Simulation summary

| Crystal | Symmetry | Functional | Remark | Volume [Å³ per atom] |
|---|---|---|---|---|
| In8Cu2AuAg | P422 | r²SCAN | - | 21.0 |
| HfSSe | Cm | r2SCAN+D3(BJ) | - | 23.8 |
| Ni3PdGe2Si2 | Pm | PBE | - | 13.7 |
| CrMoCN | P-6m2 | r²SCAN | - | 9.1 |
| NbTaNa2O6 | P4/m | PBEsol | - | 11.9 |
| RbKCs6Br4I4 | C2/m | SevenNet-0+D3(BJ) (machine-learned potential) | doubtful: it relaxed to a cell whose proportions differ from the given one's by over 8% | 49.2 |
| Zn4Te2SeS | P-42m | PBE | - | 25.8 |
| Zn2PI | R3m | PBE+D3(BJ) | - | 25.2 |